Calculated properties

According to r²SCAN+rVV10, tetragonal ErAgSn2 in P4/mmm has an E_f of -0.45 eV/atom.

At the PBEsol level, orthorhombic YZr2Sn in Cmcm shows a total magnetic moment per atom of 0.00 μB/atom.

According to r2SCAN, a (001)-oriented surface of monoclinic Y3AsTe3 in P21/m has a ΔE_ads of undissociated H2O at the r²SCAN level of -0.94 eV.

According to r2SCAN, orthorhombic Sr3Fe2O5 in Immm has a ρ of 5.22 g/cm3 and a cohesive energy (E_coh) of 5.29 eV/atom.

According to r2SCAN, orthorhombic magnesium sulphate in Cmcm has a ρ of 3.04 g/cm3, an energy relative to the most stable decomposition products of -78 meV atom⁻¹ and a cohesive energy (E_coh) of 4.77 eV/atom. Experimentally, MgSO4 (Cmcm) has a density of 2.93 g/cm³. Experimentally, MgSO4 (phase not stated) has a cohesive energy of 2708.1 kJ/mol (298.15 K, atomisation enthalpy at 298 K).

According to r²SCAN+rVV10, monoclinic Cd2Sb3Br in C2/c has a total magnetic moment per atom of 0.00 μB/atom.

At the r²SCAN+D4 level, a (20-1)-oriented surface of monoclinic SbTe2Se6 in C2/m shows a surface energy γ of 0.14 J/m2.

At the r2SCAN level, orthorhombic AlHf15N8 in Imm2 shows a total magnetic moment per atom of 0.00 μB/atom.

At the r2SCAN level, BaGa2O4 in P21/c shows a volume of 15.7 Å^3/atom.

According to HSE06, edgarbaileyite (Hg6Si2O7) has a calculated bandgap of 2.18 eV.

At the r2SCAN level, a (10-11)-oriented surface of rhombohedral RbScO2 in R-3m shows a surface energy γ of 0.56 J/m2.

According to HSE06, In4Te3 in Pnnm has a calculated bandgap of 0.52 eV. Experiment gives In4Te3 (Pnnm) a band gap of 0.48 eV (In4Se3 type, orthorhombic, direct).

According to HSE06, cubic NaSrSnNbO6 in F-43m has a calculated smallest valence-to-conduction band separation at the same k-point of 5.03 eV.

At the HSE06 level, Cs3GeTe3 in C2/c shows a calculated bandgap of 1.92 eV.

According to the study of adsorption in HSE06+D4 (starting from r²SCAN's structures), a (001)-oriented surface of triclinic lithium ditungstate in P-1 has an E_ads of OH (HSE06+D4) of 2.45 eV.

According to r²SCAN, for its lowest face, GdZrNi2As2 in P63/mmc has a surface energy of 1.45 J/m2 and an electron work function of 3.88 eV.

At the r²SCAN+rVV10 level, monoclinic Na2PdF5 in C2/c shows a total magnetic moment per atom of 0.00 μB/atom.

At the r²SCAN+rVV10 level, a (11-3)-oriented surface of monoclinic Ca2Pt2Sn in C2/c shows a surface energy γ of 1.12 J/m2.

According to PBEsol, a (102)-oriented surface of orthorhombic TaV3C in Pnma has a surface energy γ of 3.09 J/m2.

According to r2SCAN, rhombohedral Mg3RuO6 in R-3 has a total magnetic moment per atom of 0.20 μB/atom.

At the r2SCAN level, V18Ga6C12O in P-62m (no spin) shows an E_f of -0.57 eV/atom.

According to the study of adsorption in HSE06 (starting from r²SCAN's structures), the (110) surface of TiNbC in Imma has a HSE06 ΔE_ads(H) of -0.975 eV.

At the r2SCAN level, a (111)-oriented surface of tetragonal Fe6AlSn in P4/mmm shows a work function φ of 4.30 eV.

At the r²SCAN+rVV10 level, tetragonal In4SbTe3 in I4/mmm shows a modulus of rigidity of 25 GPa and a Young modulus of 64 GPa.